Simulation summary

crystal & symmetry & case & method & remark & result \\
\hline
tetragonal HfSbSc & P4/nmm, tetragonal & neutral Sb$_\text{Sc}$ center, 24-atom cell, from the pure elements & HSE06 hybrid DFT & doubtful: it includes the strain energy of another functional's geometry & defect formation energy 2.88 eV \\
MgIn2GeN4 & I-42m & Sb substituting for Mg, 1 in 4 & r2SCAN+rVV10 & doubtful: it includes the strain energy of another functional's geometry & energy of substitution 5.26 eV \\